Simulation summary

crystal & space group & case & theory & remark & γ_surf [J m⁻²] \\
\hline
Sc₃As₂S (10-10) & No. 164 & film thickness 9.8 Å & DFT-PBEsol & - & 2.0 \\
hexagonal ditantalum nitride (11-20) & No. 162 & film thickness 10.5 Å & N12 & doubtful: it includes the strain energy of another functional's geometry & 3.5 \\
CoNi₄Cu (101) & No. 123 & film thickness 4.8 Å & DFT-r2SCAN & - & 2.4 \\
TaCoCuAl (110) & No. 99 & film thickness 9.9 Å & DFT (LDA) & doubtful: it includes the strain energy of another functional's geometry & 2.2 \\
Sc₂MoO₆ (001) & No. 136 & film thickness 18.5 Å & r2SCAN+D3(BJ)-ATM & - & 1.6 \\
In2Al2PAs3 & P3m1 & (11-20) surface, 6.2 Å film & PET-OMAD-S (machine-learned potential) & - & 0.6 \\
PtSn₄ (001) & No. 125 & film thickness 11.2 Å & DFT (LDA) & doubtful: it includes the strain energy of another functional's geometry & 0.5 \\
PtNi₂Cu₃ (11-20) & No. 156 & film thickness 3.9 Å & MACE-MPA-0 (machine-learned potential) & - & 1.8 \\